Computed values

Crystal  Symmetry  Case  Functional  Remark  Result
3C-GaP  -  Ag<sub>Ga</sub> defect, charge -2, atom: Ga with 4 P at 2.30 to 2.38 Å, 3.8 Å from the defect  r²SCAN  -  Bader charge of Ga (ground state) 0.79 e; change in the Bader charge of Ga (from the perfect crystal) -0.01 e
hydroxylated β-Ga2O3(010), with 5.8 terminal OH and 5.8 bridging OH per nm²  -  surface Ga atom (bonded to 3 O, and to N of the adsorbate; 1.6 Å below the adsorbate-free surface's top heavy atom) beside the adsorbed product of the step OH* + N2H4 → NHNH2* + H2O, coverage 0.73 per nm²  r2SCAN on r2SCAN+rVV10 geometries  the product may have lower forms  Bader charge of Ga (ground state) 1.82 e; Bader charge of Ga (with the core hole, counting its charge) 2.21 e
CuAu-I ordered InGaAs2  P-4m2  C on As's site next to Te on As's site, In and Ga in alternate (001) planes (the real alloy is mostly random), charge 0, atom: Ga with 1 C at 2.00 Å, 2 As at 2.51 Å and 1 Te at 2.85 Å, 2.0 Å from the defect  r²SCAN  -  Bader charge of Ga (ground state) 0.82 e; change in the Bader charge of Ga (from the perfect crystal) 0.14 e
wurtzite GaN  P63mc  Al on Ga's site next to Be on Ga's site, charge -1  r²SCAN  -  Bader charge of Ga (one atom 3.5 Å from the defect's centre) 1.60 e; Bader charge of Ga (one atom 3.9 Å from the defect's centre) 1.60 e; Bader charge of Ga (one atom 4.5 Å from the defect's centre) 1.60 e; Bader charge of N (one atom 4.6 Å from the defect's centre) -1.61 e
ZB GaAs  -  (Be<sub>Ga</sub>–V<sub>As</sub>) defect complex, charge +2, atom: Ga with 3 As at 2.39 to 2.40 Å, 3.0 Å from the defect  r²SCAN  -  Bader charge of Ga (ground state) 0.61 e; change in the Bader charge of Ga (from the perfect crystal) -0.06 e
an extra Ga atom in amorphous Y2O3  -  charge +3, mean over cells  r²SCAN  a learned potential made the glass  Bader charge of Ga (at the transition state of migration) 1.79 e; net spin moment (at the transition state of migration) 0.0 μB; distance from Ga to its nearest atom (at the transition state of migration) 1.80 Å; strain energy of the glass (at the transition state of migration) 7.31 eV